Calculated properties

The ligand transfer O* + NbCl5 → O-NbCl4* + Cl*, which hands Cl to a top Si atom (originally bonded to 4 O) on amorphous SiO₂ with 1.4 free OH groups per square nanometre (lateral cell area of 1.45 nm²) was studied in rev-vdW-DF2//r²SCAN+rVV10 (remark: not checked against measurements; a higher saddle may lie on the way; a lower path may exist; one patch of a glass that a learned potential made; the site is in a strained three-membered ring; the surface is metastable, as it has a lower form), where its activation barrier relative to the adsorbed state equals 0.88 eV, its transition-state energy relative to the separated reactants equals 0.09 eV, its backward reaction barrier equals 1.48 eV and its highest overall barrier between any state and a later state on the energy profile equals 0.88 eV.
Within rev-vdW-DF2//r²SCAN+rVV10, the reaction HfCp2Me2 → Hf(C5H5)2Me* + Me* (HfCp2Me2 = bis(cyclopentadienyl)dimethylhafnium) on a-TiO₂ with a surface OH coverage of 4.1 per nm² (lateral cell area: 1.46 nm²) (remark: r2SCAN+rVV10 missed its lab check on barriers; a lower path may exist; one patch of a glass that a learned potential made) is found to have an activation energy from the adsorbed state of 0.53 eV and a transition-state energy relative to the separated reactants of -0.37 eV.
Within rev-vdW-DF2//r²SCAN+rVV10, the reaction B2H6 → H* + B2H5* (dissociative adsorption) on W(110) surface, no adsorbates or surface termination groups (1.13 nm² slab cell) (remark: r2SCAN+rVV10 missed its lab check on barriers; a higher saddle may lie on the way; a lower path may exist; other bonds change too; the saddle covers only a later part of the step) is found to have a reaction barrier referenced to the starting point of the path of 0.03 eV, a transition-state energy relative to the separated reactants of -1.28 eV and a backward reaction barrier of 0.74 eV.
Within rev-vdW-DF2//r²SCAN+rVV10, the etch step (*Si)2(*SiH)SnF + HF(g) + H2O(g) → (*Si)2SnF2 + *SiH2 + H2O(g) (HF breaking the Sn-Si dimer bond, with H2O as the proton's relay; Sn in place of the reacting Si atom) on Si(100)(2×1) with two H atoms per dimer (one on each Si) (periodic slab with a lateral area of 1.18 nm²) (remark: r2SCAN+rVV10 missed its lab check on barriers) is found to have an activation barrier relative to the adsorbed reactants of 1.27 eV, a transition-state energy relative to the separated reactants of 0.25 eV and a reverse barrier height measured from the adsorbed product state of 1.12 eV.
Within optB88-vdW//r²SCAN+rVV10, the reaction Ru(dmbd)(CO)2* + H2 → Ru(dmbd)(CO)(H2)* + CO (with the co-reactant's H-H bond parted) on amorphous Si3N4 with 4.3 NH2 and 4.3 NH per nm², carrying the product of Ru(dmbd)(CO)3 → Ru(dmbd)(CO)2* + CO (1.16 nm² cell) (remark: not checked against measurements; its edge-sharing tetrahedra may be unusually reactive; one patch of a glass that a learned potential made; the ligand could probably leave far faster unaided; the slab has a lower form) is found to have an activation energy from the adsorbed state of 1.99 eV and a transition-state energy relative to the separated reactants of 1.88 eV.
The etch step CF4(g) → CF3 (on 1 O) + F (on 1 Ga and 1 Zn) (CF4 breaking its C-F bond) on amorphous InGaZnO₄ with no adsorbates or capping groups (periodic slab with a lateral area of 1.16 nm²) was studied in rev-vdW-DF2//r²SCAN+rVV10 (remark: not checked against measurements; one patch of a glass that a learned potential made), where its activation barrier relative to the adsorbed reactants equals 2.00 eV, its transition-state energy relative to the separated reactants equals 1.73 eV, its ΔE‡_rev equals 3.14 eV and its overall barrier height (largest energy of any state relative to any preceding state) equals 2.00 eV.
The etch step SF6(g) → F (on 3 Mo) + SF5 (near the surface, with no covalent bond to it), where the SF5 is held as an anion (SF6 breaking its S-F bond) on monolayer MoS2, with one top S in 16 missing (periodic slab with a lateral area of 1.40 nm²) was studied in RPBE//r²SCAN+rVV10 (remark: not checked against measurements), where its activation barrier relative to the adsorbed reactants equals 1.02 eV, its transition-state energy relative to the separated reactants equals 1.16 eV, its ΔE‡_rev equals 1.52 eV and its overall barrier height (largest energy of any state relative to any preceding state) equals 1.16 eV.
Within RPBE//r²SCAN+rVV10, the reaction O-SiMe3* + AlMe3 → O-AlMe2* + SiMe4 (inhibitor's displacement; following O-H* + SiMe3(NMe2) → O-SiMe3* + HNMe2; the grafted Si is bonded to one O of the surface) on hydroxylated α-Al₂O₃ substrate, (0001) face, bridging OH site density 15.3 nm⁻² (1.37 nm² slab cell) (remark: not checked against measurements; a higher saddle may lie on the way; other bonds change too) is found to have an activation barrier relative to the adsorbed state of 2.02 eV, a transition-state energy relative to the separated reactants of 2.92 eV, an activation energy of the reverse reaction starting from the adsorbed products of 3.95 eV and an overall energy barrier including desorption (largest rise from any state to a later one) of 2.92 eV.
Within HSE06-D3(BJ)//r²SCAN+rVV10, the reaction SiCl2(g) + H* → SiHCl2* (insertion in a surface bond) at a surface Si atom on unrelaxed (coherent) Si₀.₅Ge₀.₅(001)-(2×1) layer with the in-plane lattice of Si, −2.0% strain, H-terminated surface (2.36 nm² slab cell) (remark: not checked against measurements; one random arrangement of the alloy) is found to have an activation barrier relative to the adsorbed state of 0.78 eV, a transition-state energy relative to the separated reactants of -0.18 eV, a backward reaction barrier of 2.00 eV and an energetic span δE, max(Ej − Ei) with state j after state i of 0.78 eV.
The reaction SiH3* → SiH2* + H* (decomposition of an adsorbed fragment; the group's H moves to a surface Si atom that is two bonds from its site) at two neighbouring atoms of a step's edge (Si-SiH3 and bare Si) on otherwise hydrogen-terminated 4H-SiC(0001̄) surface with steps one bilayer high (2.62 nm² slab cell) was studied in RPBE//r²SCAN+rVV10 (remark: r2SCAN+rVV10 missed its lab check on barriers), where its Ea equals 0.52 eV and its backward reaction barrier equals 0.53 eV.
The etch step *AlBr + HBr(g) → *AlBr-Br + H (on 1 N) (HBr splitting its H-Br bond; once the site has reacted with 1 HBr) on (101̄0) face of AlN with no preadsorbed species (periodic slab with a lateral area of 0.93 nm²) was studied in r²SCAN+rVV10 (remark: not checked against measurements; a barrierless path may exist), where its activation barrier (from an intermediate) equals 0.23 eV and its transition-state energy relative to the separated reactants equals -0.75 eV.
Within r²SCAN+rVV10, the reaction Cl* + H* → HCl(g) (recombinative desorption) at neighbouring atoms of two dimers in one row (Si-Cl and Si-H) on Si(001)-(2×1) with spectator H adatoms and a single Sb atom buried directly below the reaction site (2.36 nm² slab cell) (remark: this method missed its lab check on barriers) is found to have an Ea of 1.97 eV and an activation energy of the reverse reaction starting from the adsorbed products of 0.00 eV.
Within r²SCAN+rVV10, the reaction C4H10O3P* + H* → C4H10 + HO3P* at a full inhibitor layer of butylphosphonic acid (bound by BuPO3H2 + OH* → PC4H10O3* + H2O; 3.3 per nm²) on a-HfO₂ with a surface OH coverage of 6.7 per nm² (lateral cell area: 1.19 nm²) (remark: this method missed its lab check on layers' densities and losses; one patch of a glass that a learned potential made; other bonds change too) is found to have an Ea of 3.62 eV, a ΔEr (products adsorbed on the surface) of 2.53 eV, a reaction energy ΔE, products fully separated of 3.07 eV and an E_des of the gaseous product of 0.54 eV.
The reaction SiMe2(nBu)(NMe2) → C8H20NSi* + H* (by C-H scission, with the H going to the surface's N; SiMe2(nBu)(NMe2) = butyl(dimethylamino)dimethylsilane) on bare TiN(100) (1.16 nm² cell) was studied in RPBE//r²SCAN+rVV10 (remark: r2SCAN+rVV10 missed its lab check on barriers; crowded by its periodic images), where its activation energy from the adsorbed state equals 1.35 eV and its transition-state energy relative to the separated reactants equals 2.28 eV.
Within r²SCAN+rVV10, the etch step *Zn + *SH + HBr(g) → *Zn-Br + H2S(g) (HBr turning SH into H2S) on zinc-blende ZnS(110), with one H2S for each top Zn, a third of them split into SH and H (1.22 nm² cell) (remark: not checked against measurements; a barrierless path may exist; the reference surface relaxed to a lower form; the saddle covers only part of the step) is found to have a barrier height above an intermediate of 0.39 eV and a transition-state energy relative to the separated reactants of -0.12 eV.
The reaction SiH4(g) → SiH3* + H* (dissociative adsorption; SiH3 goes to the As atom and H to the Ga atom) at two bonded surface atoms (bare Ga and bare As) on clean GaAs(110) (1.35 nm² cell) was studied in r²SCAN+rVV10 (remark: this method missed its lab check on barriers; a lower path may exist), where its activation barrier relative to the adsorbed state equals 1.18 eV, its transition-state energy relative to the separated reactants equals 0.83 eV, its backward reaction barrier equals 1.51 eV and its energetic span δE, max(Ej − Ei) with state j after state i equals 1.18 eV.
Within HSE06-D3(BJ)//r²SCAN+rVV10, the reaction N-H* + B2H6 → N-B2H5* + H2 on a-Si₂N₂O (NH₂: 1.7 nm⁻², OH: 3.4 nm⁻², NH: 3.4 nm⁻²) (lateral cell area: 1.18 nm²) (remark: r2SCAN+rVV10 missed its lab check on barriers; a lower path may exist; its edge-sharing tetrahedra may be unusually reactive; one patch of a glass that a learned potential made; other bonds change too; the slab has a lower form) is found to have an activation energy from the adsorbed state of 1.40 eV, a transition-state energy relative to the separated reactants of 0.99 eV and a largest barrier from any local minimum along the path of 1.51 eV.
The reaction Ga (adatom) + Al (top layer) → Ga (top layer) + Al (adatom) (an adatom's exchange into the top layer) on bare AlN(101̄0) (1.23 nm² slab cell) was studied in HSE06-D3(BJ)//r²SCAN+rVV10 (remark: not checked against measurements), where its Ea equals 2.52 eV and its backward reaction barrier equals 0.74 eV.
The ligand transfer F* + AlCl(CH3)2 → CH3* + AlFCl(CH3), which hands CH3 to a top In atom (originally bonded to 3 O and 3 F) on fluorinated bixbyite In2O3(111), with 3.4 F per nm² (1.78 nm² cell) was studied in RPBE//r²SCAN+rVV10 (remark: r2SCAN+rVV10 missed its lab check on barriers; a higher saddle may lie on the way; the barrier may be largely the molecule's release from another site), where its activation barrier relative to the adsorbed state equals 1.66 eV, its transition-state energy relative to the separated reactants equals 0.65 eV, its Ea,rev (from the adsorbed products) equals 2.18 eV and its overall barrier including desorption (largest rise from any state to a later one) equals 1.67 eV.
The reaction SiH3CH3(g) → SiH2CH3* + H* (dissociative adsorption) at the two atoms of one dimer (bare Ge and bare Ge) on clean Ge(001)-2×1 (2.56 nm² cell) was studied in RPBE//r²SCAN+rVV10 (remark: r2SCAN+rVV10 missed its lab check on barriers), where its activation barrier relative to the adsorbed state equals 0.50 eV, its transition-state energy relative to the separated reactants equals 0.77 eV, its backward reaction barrier equals 1.56 eV and its energetic span δE, max(Ej − Ei) with state j after state i equals 0.77 eV.
Within r²SCAN+rVV10, the etch step *RuO2 + *O → RuO3(g) (the Ru is an adatom, and takes O from the terrace) on Ru(0001) with a terrace O density of 8.9 per nm² (lateral cell area of 1.01 nm²) (remark: not checked against measurements) is found to have an Ea of 0.55 eV, an Ea,rev (from the adsorbed products) of 0.05 eV and an overall barrier including desorption (largest rise from any state to a later one) of 4.19 eV.
The reaction H* + H* → H2(g) (recombinative desorption) at two top atoms that surface each other across a trough (Ge-H and Sn-H) on hydrogen-terminated Ge(110) surface (1.36 nm² slab cell) was studied in rev-vdW-DF2//r²SCAN+rVV10 (remark: r2SCAN+rVV10 missed its lab check on barriers), where its Ea equals 0.93 eV, its activation energy of the reverse reaction starting from the adsorbed products equals 0.11 eV and its overall energy barrier including desorption (largest rise from any state to a later one) equals 0.93 eV.
Within RPBE//r²SCAN+rVV10, the reaction Hf(MeCp)2Me(OMe) → Hf(MeCp)2(OMe)* + Me* (Hf(MeCp)2Me(OMe) = methoxo(methyl)bis(methylcyclopentadienyl)hafnium) on bare (110) face of molybdenum (lateral cell area: 1.12 nm²) (remark: r2SCAN+rVV10 missed its lab check on barriers; crowded by its periodic images; the adsorbed molecule has a nearly broken bond) is found to have an activation energy from the adsorbed state of 0.74 eV.
Within rev-vdW-DF2//r²SCAN+rVV10, the ligand transfer F* + SiHCl(CH3)2 → Cl* + SiHF(CH3)2, which hands Cl to a top Zr atom (originally bonded to 5 F and 3 O) on fluorine-terminated m-ZrO₂(1̄11) with a F surface density of 18.0 nm⁻² (lateral cell area of 1.33 nm²) (remark: r2SCAN+rVV10 missed its lab check on barriers; a lower path may exist; the starting site has a lower form; the surface is metastable, as it has a lower form) is found to have an activation barrier relative to the adsorbed state of 1.50 eV, a transition-state energy relative to the separated reactants of 0.98 eV and an Ea,rev (from the adsorbed products) of 0.43 eV.